Compound & System & Functional & Remark & Harmonic wavenumber (intensity-weighted mean) [cm-1] \\
\hline
alpha-cristobalite SiO2 (101) surface carrying 4.9 × 10¹⁴ single silanols/cm² & band of the Si-O stretch of OH bonded to Si (mixed with the bend of CH bonded to two C and Hf; the lower in wavenumber of 2 such; 2 modes per cell) at the reacting site after the step O-H* + HfCp(NMe2)3 → O-Hf(C5H5)(NMe2)2* + HNMe2, lateral cell size 1.6 nm² & rev-vdW-DF2 & such values missed their lab check in r2SCAN+rVV10; the product may have lower forms & 882 \\